Relaxed structures from a DFT study of the reaction Ge-H* + MgCp2 → Ge-Mg(C5H5)* + CpH (ligand exchange on a hydrogen-ended surface) on Ge(100)-(2×1), with one H on each dimer atom

They can include metastable forms and reference structures, such as a clean host or a free molecule. Learned potentials proposed many of the starting structures, and made any amorphous part.

A slab (C10Ge56H34Mg), relaxed in r2SCAN+rVV10 with the first 32 atoms held:
101
Lattice="11.3135 0 0 0 11.3135 0 0 0 30" pbc="T T F"
H 3.677 0.849 6.007
H 9.331 0.846 6
H 4.808 1.98 6.007
H 10.467 1.982 6
H 0.846 3.674 6
H 6.505 3.677 6.007
H 1.982 4.811 6
H 7.637 4.808 6.007
H 3.674 6.503 6
H 9.334 6.505 6.007
H 4.811 7.639 6
H 10.465 7.637 6.007
H 0.849 9.334 6.007
H 6.503 9.331 6
H 1.98 10.465 6.007
H 7.639 10.467 6
Ge 2.828 0 6.937
Ge 8.485 0 6.937
Ge 0 2.828 6.937
Ge 5.657 2.828 6.937
Ge 2.828 5.657 6.937
Ge 8.485 5.657 6.937
Ge 0 8.485 6.937
Ge 5.657 8.485 6.937
Ge 1.414 1.414 8.352
Ge 7.071 1.414 8.352
Ge 4.243 4.243 8.352
Ge 9.899 4.243 8.352
Ge 1.414 7.071 8.352
Ge 7.071 7.071 8.352
Ge 4.243 9.899 8.352
Ge 9.899 9.899 8.352
Ge 11.291 0.022 9.757
Ge 2.807 2.85 9.758
Ge 8.507 2.806 9.758
Ge 0.021 5.636 9.759
Ge 5.635 5.679 9.758
Ge 2.851 8.463 9.758
Ge 8.462 8.508 9.758
Ge 5.68 11.29 9.758
Ge 4.244 1.412 11.084
Ge 7.071 4.242 11.083
Ge 9.897 7.073 11.084
Ge 1.414 9.899 11.082
Ge 9.899 1.414 11.254
Ge 1.414 4.243 11.253
Ge 4.243 7.071 11.254
Ge 7.071 9.899 11.256
Ge 5.658 2.827 12.445
Ge 8.483 5.658 12.444
Ge -0.001 8.487 12.444
Ge 2.828 11.312 12.444
Ge 8.486 0 12.717
Ge 0 2.828 12.711
Ge 2.829 5.657 12.712
Ge 5.656 8.484 12.716
Ge 1.496 1.33 13.999
Ge 6.991 1.499 14.007
Ge 4.326 4.16 13.999
Ge 9.816 4.325 13.997
Ge 7.15 6.985 14.006
Ge 1.332 7.154 13.999
Ge 9.985 9.819 14.006
Ge 4.156 9.978 14.004
Ge 5.12 0.534 15.254
Ge 3.357 2.299 15.257
Ge 7.958 3.364 15.264
Ge 6.185 5.121 15.265
Ge 10.785 6.184 15.257
Ge 9.021 7.949 15.255
Ge 2.293 9.013 15.265
Ge 0.536 10.785 15.265
H 5.493 0.154 16.697
H 2.983 2.672 16.702
H 8.352 2.995 16.702
H 5.794 5.492 16.704
H 11.159 5.81 16.702
H 8.646 8.325 16.698
H 2.664 8.621 16.703
H 0.166 11.176 16.704
H 8.508 0.013 16.775
H 5.619 8.444 16.806
C 8.487 0.007 17.857
C 5.648 8.471 17.888
H 6.941 1.544 18.338
H 7.199 6.944 18.386
H 10.034 9.798 18.38
H 4.105 10.002 18.394
C 7.661 0.815 18.68
C 6.482 7.679 18.72
C 4.849 9.292 18.724
C 9.292 10.514 18.702
Mg 7.074 9.905 19.036
C 7.955 0.507 20.032
C 8.962 10.823 20.046
C 6.198 8.013 20.068
C 5.189 9.009 20.071
H 7.499 0.961 20.9
H 6.66 7.575 20.94
H 4.749 9.465 20.945
H 9.41 10.383 20.925

A slab (C10Ge56H34Mg), relaxed in r2SCAN+rVV10 with the first 32 atoms held:
101
Lattice="11.3135 0 0 0 11.3135 0 0 0 30" pbc="T T F"
H 3.677 0.849 6.007
H 9.331 0.846 6
H 4.808 1.98 6.007
H 10.467 1.982 6
H 0.846 3.674 6
H 6.505 3.677 6.007
H 1.982 4.811 6
H 7.637 4.808 6.007
H 3.674 6.503 6
H 9.334 6.505 6.007
H 4.811 7.639 6
H 10.465 7.637 6.007
H 0.849 9.334 6.007
H 6.503 9.331 6
H 1.98 10.465 6.007
H 7.639 10.467 6
Ge 2.828 0 6.937
Ge 8.485 0 6.937
Ge 0 2.828 6.937
Ge 5.657 2.828 6.937
Ge 2.828 5.657 6.937
Ge 8.485 5.657 6.937
Ge 0 8.485 6.937
Ge 5.657 8.485 6.937
Ge 1.414 1.414 8.352
Ge 7.071 1.414 8.352
Ge 4.243 4.243 8.352
Ge 9.899 4.243 8.352
Ge 1.414 7.071 8.352
Ge 7.071 7.071 8.352
Ge 4.243 9.899 8.352
Ge 9.899 9.899 8.352
Ge 11.291 0.022 9.757
Ge 2.807 2.85 9.758
Ge 8.507 2.806 9.757
Ge 0.021 5.636 9.758
Ge 5.635 5.679 9.757
Ge 2.851 8.463 9.757
Ge 8.462 8.508 9.757
Ge 5.68 11.291 9.758
Ge 4.244 1.413 11.084
Ge 7.071 4.243 11.082
Ge 9.897 7.073 11.083
Ge 1.414 9.899 11.082
Ge 9.898 1.414 11.253
Ge 1.414 4.243 11.252
Ge 4.243 7.071 11.253
Ge 7.071 9.9 11.256
Ge 5.658 2.829 12.445
Ge 8.483 5.658 12.444
Ge 11.312 8.487 12.443
Ge 2.829 11.312 12.444
Ge 8.486 0 12.717
Ge 0 2.828 12.711
Ge 2.828 5.657 12.711
Ge 5.657 8.485 12.715
Ge 1.496 1.33 13.998
Ge 6.992 1.501 14.005
Ge 4.325 4.161 14
Ge 9.816 4.325 13.997
Ge 7.15 6.985 14.005
Ge 1.331 7.154 13.996
Ge 9.985 9.818 14.006
Ge 4.157 9.979 14.005
Ge 5.121 0.537 15.252
Ge 3.355 2.3 15.257
Ge 7.958 3.365 15.265
Ge 6.184 5.122 15.266
Ge 10.785 6.185 15.255
Ge 9.019 7.949 15.255
Ge 2.292 9.012 15.263
Ge 0.535 10.785 15.264
H 5.498 0.161 16.695
H 2.983 2.669 16.704
H 8.352 2.995 16.703
H 5.794 5.49 16.706
H 11.16 5.811 16.7
H 8.644 8.327 16.698
H 2.662 8.617 16.7
H 0.164 11.176 16.703
H 8.484 0.049 16.794
H 5.635 8.485 16.766
C 5.643 8.496 17.848
C 8.464 0.029 17.876
H 4.086 10.017 18.345
H 6.928 1.57 18.38
H 7.193 6.971 18.354
H 9.999 9.801 18.377
C 7.643 0.83 18.711
C 6.463 7.696 18.685
C 4.826 9.304 18.68
C 9.263 10.519 18.71
Mg 7.036 9.925 19.036
C 6.152 8.01 20.032
C 5.141 9.003 20.029
C 7.934 0.5 20.058
C 8.935 10.809 20.058
H 7.481 0.944 20.932
H 6.601 7.563 20.907
H 4.682 9.447 20.9
H 9.377 10.352 20.93

A slab (C10Ge56H34Mg), relaxed in r2SCAN+rVV10 with the first 32 atoms held:
101
Lattice="11.3135 0 0 0 11.3135 0 0 0 30" pbc="T T F"
H 3.677 0.849 6.007
H 9.331 0.846 6
H 4.808 1.98 6.007
H 10.467 1.982 6
H 0.846 3.674 6
H 6.505 3.677 6.007
H 1.982 4.811 6
H 7.637 4.808 6.007
H 3.674 6.503 6
H 9.334 6.505 6.007
H 4.811 7.639 6
H 10.465 7.637 6.007
H 0.849 9.334 6.007
H 6.503 9.331 6
H 1.98 10.465 6.007
H 7.639 10.467 6
Ge 2.828 0 6.937
Ge 8.485 0 6.937
Ge 0 2.828 6.937
Ge 5.657 2.828 6.937
Ge 2.828 5.657 6.937
Ge 8.485 5.657 6.937
Ge 0 8.485 6.937
Ge 5.657 8.485 6.937
Ge 1.414 1.414 8.352
Ge 7.071 1.414 8.352
Ge 4.243 4.243 8.352
Ge 9.899 4.243 8.352
Ge 1.414 7.071 8.352
Ge 7.071 7.071 8.352
Ge 4.243 9.899 8.352
Ge 9.899 9.899 8.352
Ge 11.291 0.022 9.758
Ge 8.507 2.806 9.757
Ge 2.805 2.852 9.758
Ge 0.021 5.636 9.758
Ge 5.634 5.679 9.758
Ge 2.85 8.463 9.757
Ge 8.464 8.507 9.759
Ge 5.68 11.29 9.757
Ge 4.243 1.414 11.078
Ge 7.071 4.241 11.082
Ge 9.899 7.072 11.087
Ge 1.414 9.899 11.083
Ge 9.899 1.415 11.254
Ge 1.412 4.245 11.254
Ge 4.24 7.071 11.253
Ge 7.072 9.899 11.254
Ge 2.831 0.001 12.44
Ge 5.656 2.827 12.441
Ge 8.484 5.654 12.445
Ge 0.001 8.488 12.449
Ge 8.486 0.001 12.713
Ge 0 2.83 12.714
Ge 2.826 5.658 12.715
Ge 5.656 8.485 12.712
Ge 1.499 1.332 13.995
Ge 6.986 1.497 14
Ge 4.324 4.158 13.997
Ge 9.813 4.323 14.007
Ge 7.149 6.983 13.999
Ge 1.333 7.158 14.008
Ge 9.985 9.823 14.006
Ge 4.16 9.984 14
Ge 5.125 0.532 15.261
Ge 3.359 2.297 15.259
Ge 7.948 3.356 15.264
Ge 6.181 5.122 15.263
Ge 10.779 6.19 15.263
Ge 9.009 7.957 15.252
Ge 2.3 9.024 15.265
Ge 0.536 10.793 15.264
H 5.503 0.152 16.703
H 2.979 2.675 16.701
H 8.325 2.972 16.705
H 5.792 5.495 16.702
H 11.156 5.815 16.709
H 8.615 8.334 16.69
H 2.685 8.647 16.706
H 0.168 11.187 16.703
H 8.514 5.598 17.53
H 0.084 8.468 17.537
H 9.5 10.207 18.323
C 8.356 5.8 18.579
H 6.691 7.285 18.561
C 11.131 8.701 18.558
C 10.129 9.617 18.973
C 7.395 6.69 19.123
H 9.857 4.475 19.564
C 9.066 5.206 19.653
H 1.223 7.431 19.734
Mg 9.504 7.492 19.689
C 0.418 8.151 19.718
C 10.112 9.631 20.39
C 7.511 6.645 20.536
C 8.543 5.729 20.863
C 11.102 8.726 20.85
H 9.468 10.238 21.009
H 6.91 7.203 21.238
H 8.865 5.467 21.86
H 0.027 8.52 21.883

A slab (C10Ge56H34Mg), relaxed in r2SCAN+rVV10 with the first 32 atoms held:
101
Lattice="11.3135 0 0 0 11.3135 0 0 0 30" pbc="T T F"
H 3.677 0.848 6.007
H 9.331 0.846 6
H 4.808 1.98 6.007
H 10.467 1.982 6
H 0.846 3.674 6
H 6.505 3.677 6.007
H 1.982 4.811 6
H 7.637 4.808 6.007
H 3.674 6.503 6
H 9.334 6.505 6.007
H 4.811 7.639 6
H 10.465 7.637 6.007
H 0.848 9.334 6.007
H 6.503 9.331 6
H 1.98 10.465 6.007
H 7.639 10.467 6
Ge 2.828 0 6.937
Ge 8.485 0 6.937
Ge 0 2.828 6.937
Ge 5.657 2.828 6.937
Ge 2.828 5.657 6.937
Ge 8.485 5.657 6.937
Ge 0 8.485 6.937
Ge 5.657 8.485 6.937
Ge 1.414 1.414 8.352
Ge 7.071 1.414 8.352
Ge 4.243 4.243 8.352
Ge 9.899 4.243 8.352
Ge 1.414 7.071 8.352
Ge 7.071 7.071 8.352
Ge 4.243 9.899 8.352
Ge 9.899 9.899 8.352
Ge 11.291 0.022 9.757
Ge 2.807 2.85 9.758
Ge 8.508 2.806 9.757
Ge 0.022 5.635 9.758
Ge 5.635 5.679 9.757
Ge 2.851 8.463 9.758
Ge 8.462 8.508 9.758
Ge 5.68 11.29 9.758
Ge 4.244 1.413 11.082
Ge 7.071 4.243 11.082
Ge 9.898 7.073 11.083
Ge 1.415 9.9 11.081
Ge 9.899 1.414 11.253
Ge 1.414 4.242 11.252
Ge 4.243 7.072 11.253
Ge 7.071 9.899 11.256
Ge 2.829 -0.001 12.443
Ge 5.659 2.827 12.443
Ge 8.484 5.658 12.442
Ge 0.001 8.487 12.443
Ge 8.486 0.001 12.716
Ge 0 2.828 12.71
Ge 2.829 5.657 12.711
Ge 5.657 8.485 12.716
Ge 1.497 1.331 13.997
Ge 6.992 1.5 14.004
Ge 4.327 4.16 13.997
Ge 9.817 4.326 13.995
Ge 7.152 6.985 14.004
Ge 1.333 7.155 13.997
Ge 9.986 9.82 14.004
Ge 4.157 9.98 14.003
Ge 5.122 0.535 15.252
Ge 3.357 2.301 15.255
Ge 7.959 3.364 15.261
Ge 6.186 5.121 15.263
Ge 10.787 6.185 15.255
Ge 9.022 7.95 15.252
Ge 2.294 9.013 15.262
Ge 0.537 10.786 15.263
H 5.497 0.158 16.695
H 2.984 2.674 16.7
H 8.355 2.993 16.698
H 5.794 5.491 16.702
H 11.161 5.809 16.699
H 8.646 8.326 16.696
H 2.667 8.621 16.701
H 0.166 11.178 16.702
H 8.515 0.013 16.769
H 5.613 8.458 16.788
C 8.496 0.001 17.851
C 5.643 8.478 17.87
H 6.961 1.545 18.343
H 7.186 6.94 18.358
H 10.034 9.78 18.364
H 4.109 10.016 18.386
C 7.677 0.81 18.68
C 6.473 7.678 18.697
C 4.85 9.3 18.711
C 9.298 10.499 18.691
Mg 7.076 9.901 19.024
C 7.971 0.493 20.03
C 6.192 8.005 20.047
C 8.972 10.803 20.037
C 5.189 9.008 20.056
H 7.518 0.945 20.9
H 6.654 7.561 20.916
H 4.752 9.462 20.933
H 9.419 10.356 20.913

A slab (C5Ge56H28Mg), relaxed in r2SCAN+rVV10 with the first 32 atoms held:
90
Lattice="11.3135 0 0 0 11.3135 0 0 0 30" pbc="T T F"
H 3.677 0.849 6.007
H 9.331 0.846 6
H 4.808 1.98 6.007
H 10.467 1.982 6
H 0.846 3.674 6
H 6.505 3.677 6.007
H 1.982 4.811 6
H 7.637 4.808 6.007
H 3.674 6.503 6
H 9.334 6.505 6.007
H 4.811 7.639 6
H 10.465 7.637 6.007
H 0.849 9.334 6.007
H 6.503 9.331 6
H 1.98 10.465 6.007
H 7.639 10.467 6
Ge 2.828 0 6.937
Ge 8.485 0 6.937
Ge 0 2.828 6.937
Ge 5.657 2.828 6.937
Ge 2.828 5.657 6.937
Ge 8.485 5.657 6.937
Ge 0 8.485 6.937
Ge 5.657 8.485 6.937
Ge 1.414 1.414 8.352
Ge 7.071 1.414 8.352
Ge 4.243 4.243 8.352
Ge 9.899 4.243 8.352
Ge 1.414 7.071 8.352
Ge 7.071 7.071 8.352
Ge 4.243 9.899 8.352
Ge 9.899 9.899 8.352
Ge 11.292 0.022 9.76
Ge 8.508 2.803 9.757
Ge 2.806 2.851 9.759
Ge 0.023 5.635 9.755
Ge 5.633 5.679 9.759
Ge 2.85 8.464 9.759
Ge 8.462 8.508 9.758
Ge 5.678 11.292 9.757
Ge 4.241 1.414 11.085
Ge 7.07 4.239 11.079
Ge 9.901 7.07 11.079
Ge 1.414 9.898 11.087
Ge 9.899 1.412 11.258
Ge 1.413 4.244 11.253
Ge 4.242 7.072 11.256
Ge 7.069 9.902 11.253
Ge 2.828 0 12.449
Ge 5.654 2.831 12.445
Ge 8.489 5.652 12.433
Ge 11.309 8.483 12.446
Ge 11.312 2.833 12.715
Ge 2.822 5.661 12.715
Ge 5.664 8.481 12.714
Ge 8.487 11.307 12.718
Ge 1.493 1.332 14.005
Ge 6.991 1.5 13.999
Ge 4.324 4.168 14.002
Ge 9.818 4.336 14.004
Ge 7.198 7.011 13.987
Ge 1.319 7.153 14.009
Ge 9.961 9.785 14.009
Ge 4.161 9.978 14.004
Ge 6.197 5.152 15.235
Ge 5.122 0.539 15.252
Ge 3.356 2.304 15.26
Ge 7.95 3.37 15.254
Ge 10.75 6.216 15.27
Ge 2.289 9.02 15.258
Ge 0.513 10.779 15.251
Ge 8.977 7.995 15.382
H 5.499 0.173 16.701
H 2.986 2.675 16.708
H 8.32 2.995 16.702
H 5.833 5.532 16.687
H 11.165 5.796 16.695
H 2.666 8.643 16.706
H 0.143 11.151 16.701
Mg 7.95 8.549 17.654
H 5.088 9.358 18.175
C 6.001 9.152 18.716
H 6.979 11.155 18.828
H 5.846 6.967 19.14
C 7 10.1 19.058
C 6.401 7.889 19.225
C 8.018 9.423 19.779
C 7.648 8.056 19.881
H 8.906 9.873 20.199
H 8.206 7.284 20.39

A slab (C5Ge56H28Mg), relaxed in r2SCAN+rVV10 with the first 32 atoms held:
90
Lattice="11.3135 0 0 0 11.3135 0 0 0 30" pbc="T T F"
H 3.677 0.849 6.007
H 9.331 0.846 6
H 4.808 1.98 6.007
H 10.467 1.982 6
H 0.846 3.674 6
H 6.505 3.677 6.007
H 1.982 4.811 6
H 7.637 4.808 6.007
H 3.674 6.503 6
H 9.334 6.505 6.007
H 4.811 7.639 6
H 10.465 7.637 6.007
H 0.849 9.334 6.007
H 6.503 9.331 6
H 1.98 10.465 6.007
H 7.639 10.467 6
Ge 2.828 0 6.937
Ge 8.485 0 6.937
Ge 0 2.828 6.937
Ge 5.657 2.828 6.937
Ge 2.828 5.657 6.937
Ge 8.485 5.657 6.937
Ge 0 8.485 6.937
Ge 5.657 8.485 6.937
Ge 1.414 1.414 8.352
Ge 7.071 1.414 8.352
Ge 4.243 4.243 8.352
Ge 9.899 4.243 8.352
Ge 1.414 7.071 8.352
Ge 7.071 7.071 8.352
Ge 4.243 9.899 8.352
Ge 9.899 9.899 8.352
Ge 11.292 0.022 9.759
Ge 8.508 2.803 9.757
Ge 2.806 2.851 9.758
Ge 0.023 5.635 9.755
Ge 5.634 5.679 9.758
Ge 2.852 8.463 9.758
Ge 8.463 8.508 9.758
Ge 5.678 11.293 9.757
Ge 4.242 1.415 11.084
Ge 7.071 4.24 11.08
Ge 9.901 7.069 11.079
Ge 1.414 9.899 11.083
Ge 9.899 1.413 11.257
Ge 1.413 4.244 11.253
Ge 4.243 7.072 11.256
Ge 7.069 9.902 11.253
Ge 2.826 0.001 12.445
Ge 5.656 2.831 12.445
Ge 8.488 5.654 12.436
Ge 11.312 8.482 12.442
Ge 11.311 2.833 12.714
Ge 2.822 5.66 12.714
Ge 5.664 8.482 12.714
Ge 8.488 11.307 12.717
Ge 1.492 1.333 14.002
Ge 6.991 1.499 14.001
Ge 4.325 4.168 14.002
Ge 9.817 4.336 14.005
Ge 7.196 7.012 13.992
Ge 1.321 7.153 14.006
Ge 9.963 9.783 14.002
Ge 4.16 9.979 14
Ge 6.197 5.151 15.238
Ge 0.513 10.778 15.246
Ge 5.119 0.538 15.251
Ge 3.355 2.304 15.257
Ge 7.95 3.369 15.256
Ge 10.753 6.217 15.267
Ge 2.29 9.021 15.255
Ge 8.981 7.995 15.379
H 5.488 0.164 16.7
H 2.984 2.677 16.704
H 8.32 2.991 16.705
H 5.827 5.532 16.689
H 11.17 5.798 16.692
H 2.668 8.648 16.703
H 0.137 11.144 16.698
Mg 8.046 8.631 17.668
H 5.169 9.302 18.281
H 6.973 11.248 18.719
C 6.117 9.187 18.787
C 7.071 10.214 19.016
H 6.118 7.032 19.361
C 6.618 7.989 19.357
C 8.163 9.648 19.725
C 7.883 8.272 19.936
H 9.039 10.179 20.069
H 8.51 7.571 20.467

A slab (C5Ge56H28Mg), relaxed in r2SCAN+rVV10 with the first 32 atoms held:
90
Lattice="11.3135 0 0 0 11.3135 0 0 0 30" pbc="T T F"
H 3.677 0.848 6.007
H 9.331 0.846 6
H 4.808 1.98 6.007
H 10.467 1.982 6
H 0.846 3.674 6
H 6.505 3.677 6.007
H 1.982 4.811 6
H 7.637 4.808 6.007
H 3.674 6.503 6
H 9.334 6.505 6.007
H 4.811 7.639 6
H 10.465 7.637 6.007
H 0.848 9.334 6.007
H 6.503 9.331 6
H 1.98 10.465 6.007
H 7.639 10.467 6
Ge 2.828 0 6.937
Ge 8.485 0 6.937
Ge 0 2.828 6.937
Ge 5.657 2.828 6.937
Ge 2.828 5.657 6.937
Ge 8.485 5.657 6.937
Ge 0 8.485 6.937
Ge 5.657 8.485 6.937
Ge 1.414 1.414 8.352
Ge 7.071 1.414 8.352
Ge 4.243 4.243 8.352
Ge 9.899 4.243 8.352
Ge 1.414 7.071 8.352
Ge 7.071 7.071 8.352
Ge 4.243 9.899 8.352
Ge 9.899 9.899 8.352
Ge 11.291 0.023 9.758
Ge 8.507 2.806 9.759
Ge 2.806 2.851 9.758
Ge 0.022 5.634 9.755
Ge 5.634 5.679 9.759
Ge 2.854 8.462 9.757
Ge 8.462 8.508 9.758
Ge 5.678 11.292 9.757
Ge 4.242 1.415 11.083
Ge 7.071 4.243 11.085
Ge 9.9 7.069 11.078
Ge 1.417 9.9 11.078
Ge 9.897 1.414 11.256
Ge 1.412 4.244 11.252
Ge 4.244 7.072 11.257
Ge 7.068 9.902 11.253
Ge 2.825 0.002 12.442
Ge 5.656 2.829 12.446
Ge 8.487 5.661 12.444
Ge 0.004 8.481 12.433
Ge 11.309 2.835 12.713
Ge 2.823 5.659 12.714
Ge 5.663 8.483 12.717
Ge 8.488 11.306 12.714
Ge 1.488 1.332 14
Ge 6.991 1.496 14.002
Ge 4.323 4.164 14.001
Ge 9.817 4.337 14.006
Ge 7.185 7.009 14.006
Ge 1.32 7.153 14.002
Ge 9.958 9.772 13.987
Ge 4.155 9.98 13.997
Ge 5.115 0.537 15.248
Ge 6.19 5.143 15.247
Ge 0.504 10.773 15.234
Ge 3.351 2.302 15.256
Ge 7.949 3.368 15.255
Ge 10.754 6.219 15.267
Ge 2.286 9.021 15.252
Ge 8.975 7.99 15.381
H 5.481 0.161 16.696
H 2.98 2.672 16.704
H 8.325 2.992 16.702
H 5.818 5.514 16.697
H 11.174 5.803 16.692
H 2.662 8.65 16.7
H 0.125 11.139 16.685
Mg 8.413 9.015 17.653
H 7.643 0.585 18.111
C 7.826 10.992 18.671
H 5.806 10.047 18.765
C 6.857 10.013 19.014
H 10.005 11.122 19.133
C 9.073 10.582 19.209
C 7.505 8.996 19.762
C 8.876 9.348 19.882
H 7.033 8.124 20.19
H 9.631 8.788 20.415

A slab (C5Ge56H28Mg), relaxed in r2SCAN+rVV10 with the first 32 atoms held:
90
Lattice="11.3135 0 0 0 11.3135 0 0 0 30" pbc="T T F"
H 3.677 0.849 6.007
H 9.331 0.846 6
H 4.808 1.98 6.007
H 10.467 1.982 6
H 0.846 3.674 6
H 6.505 3.677 6.007
H 1.982 4.811 6
H 7.637 4.808 6.007
H 3.674 6.503 6
H 9.334 6.505 6.007
H 4.811 7.639 6
H 10.465 7.637 6.007
H 0.849 9.334 6.007
H 6.503 9.331 6
H 1.98 10.465 6.007
H 7.639 10.467 6
Ge 2.828 0 6.937
Ge 8.485 0 6.937
Ge 0 2.828 6.937
Ge 5.657 2.828 6.937
Ge 2.828 5.657 6.937
Ge 8.485 5.657 6.937
Ge 0 8.485 6.937
Ge 5.657 8.485 6.937
Ge 1.414 1.414 8.352
Ge 7.071 1.414 8.352
Ge 4.243 4.243 8.352
Ge 9.899 4.243 8.352
Ge 1.414 7.071 8.352
Ge 7.071 7.071 8.352
Ge 4.243 9.899 8.352
Ge 9.899 9.899 8.352
Ge 11.292 0.023 9.758
Ge 8.507 2.806 9.758
Ge 2.806 2.851 9.758
Ge 0.022 5.634 9.755
Ge 5.635 5.678 9.759
Ge 2.853 8.462 9.757
Ge 8.462 8.507 9.758
Ge 5.677 11.292 9.757
Ge 4.241 1.415 11.085
Ge 7.071 4.243 11.085
Ge 9.9 7.068 11.079
Ge 1.417 9.899 11.079
Ge 9.899 1.415 11.255
Ge 1.413 4.243 11.253
Ge 4.244 7.071 11.257
Ge 7.068 9.901 11.252
Ge 2.825 0.001 12.445
Ge 5.657 2.829 12.446
Ge 8.487 5.659 12.445
Ge 0.005 8.48 12.434
Ge 11.311 2.833 12.716
Ge 2.824 5.657 12.715
Ge 5.662 8.481 12.716
Ge 8.489 11.306 12.712
Ge 1.489 1.33 14.005
Ge 6.993 1.496 13.999
Ge 4.324 4.162 14.005
Ge 9.818 4.336 14.008
Ge 7.182 7.007 14.005
Ge 1.32 7.152 14.003
Ge 9.96 9.775 13.987
Ge 4.156 9.977 13.999
Ge 5.121 0.533 15.249
Ge 0.505 10.77 15.24
Ge 3.355 2.298 15.262
Ge 7.951 3.365 15.256
Ge 6.193 5.141 15.25
Ge 10.749 6.223 15.266
Ge 2.286 9.018 15.254
Ge 8.968 7.998 15.375
H 5.5 0.152 16.695
H 2.991 2.663 16.713
H 8.324 2.983 16.703
H 5.825 5.515 16.701
H 11.168 5.809 16.693
H 2.663 8.646 16.702
H 0.123 11.132 16.693
Mg 8.534 8.845 17.746
H 9.264 0.208 18.956
H 6.664 10.846 19.024
C 8.866 10.561 19.248
C 7.492 10.203 19.281
C 7.399 8.863 19.741
C 9.62 9.443 19.687
H 10.694 9.404 19.788
H 6.485 8.309 19.899
C 8.714 8.394 19.993
H 8.977 7.417 20.371
